Computed values

Crystal & Symmetry & Theory & Result & observed \\
\hline
Sn$_2$Ba$_3$Sb$_4$ & C2/c, #15 & r²SCAN+rVV10 & mean electron effective mass 0.50 m_e & - \\
PdK$_2$RbF$_5$ & P4/mbm, #127 & DFT-r2SCAN & electron mass (along c) 12 m_e & - \\
Sn$_2$CuPdBa & I-4m2, #119 & DFT-r2SCAN & width of hyperbolic range 0.00 eV; mean interband ε2 from 800 to 2500 nm 18 & - \\
RuAc$_2$O$_5$ & I4/m, #87 & r²SCAN shifted to the HSE06 gap & calculated onset above band gap 0.16 eV; onset of direct absorption at 10 per μm 3.08 eV; direct absorption at 589 nm 0.00 per μm; efficiency of an ideal solar cell 0.5 μm thick by direct absorption 11.0 % & - \\
AlGaZn$_2$Sc$_4$ & R-3m, #166 & DFT-r2SCAN & elastic constant (C11) 176 GPa; elastic constant (C12) 48.0 GPa; elastic constant (C13) 26.4 GPa; elastic constant (C33) 198 GPa; elastic constant (C44) 45.1 GPa; elastic constant (C14) -28.0 GPa & - \\
KAsP2S6 & P21 & r²SCAN+rVV10 & mean Bader basin volume (K) 20.8 Å³; mean Bader basin volume (As) 18.7 Å³; mean Bader basin volume (P) 10.9 Å³; mean Bader basin volume (S) 30.2 Å³ & - \\
In$_2$PtCoLa$_6$ & P-1, #2 & DFT-r2SCAN & electrons per atom (filled shells, Pt 5d) 8.8; band centre from the Fermi level (filled shells, Pt 5d) -4.21 eV; electrons per atom (filled shells, In 5s) 1.3; band centre from the Fermi level (filled shells, In 5s) -4.99 eV; electrons per atom (filled shells, In 5p) 2.4; band centre from the Fermi level (filled shells, In 5p) -0.91 eV & - \\
BaLa3Te4 & Cmmm & r²SCAN+rVV10 & bulk modulus 52 GPa & - \\
InCs$_4$Br$_5$ & I4, #79 & r²SCAN+rVV10 & bulk modulus 12 GPa & - \\
Al$_5$Co$_6$Si & Cmmm, #65 & DFT-r2SCAN & mean Bader basin volume (Co) 16.4 Å³; mean Bader basin volume (Al) 4.8 Å³; mean Bader basin volume (Si) 11.8 Å³ & - \\
CaRuBO5 & C2/c & DFT-r2SCAN & energy above hull 70 meV/atom; cohesive energy 5.74 eV/atom; density 4.64 g/cm³ & - \\
NaSn$_4$P$_3$O$_{12}$ & R3c, #161 & DFT-r2SCAN & elastic constant (C11) 36.3 GPa; elastic constant (C12) 7.8 GPa; elastic constant (C13) 7.0 GPa; elastic constant (C33) 41.9 GPa; elastic constant (C44) 13.0 GPa; elastic constant (C14) 3.7 GPa & - \\
Y2SnTe & I41/amd & r²SCAN+rVV10 & elastic constant (C11) 156 GPa; elastic constant (C12) 15.7 GPa; elastic constant (C13) 15.9 GPa; elastic constant (C33) 138 GPa; elastic constant (C44) 23.4 GPa; elastic constant (C66) 25.8 GPa & - \\
CaLa8Co4 & C2/m & DFT-r2SCAN & field gradient Vzz (Ca) -0.96 ×10²¹ V/m²; field gradient's asymmetry (Ca) 0.10; quadrupole coupling size (Ca) 0.948 MHz; highest NQR line (Ca) 0.203 MHz & - \\
PaNi$_2$Na$_2$S$_4$ & C2/m, #12 & DFT-HSE06 & calculated band gap 0.87 eV & - \\
RuO$_2$ & C2/m, #12 & DFT-r2SCAN & calculated band gap 0.00 eV & RuO2 (rutile, P42/mnm): band gap 0 eV (metallic, no gap) \\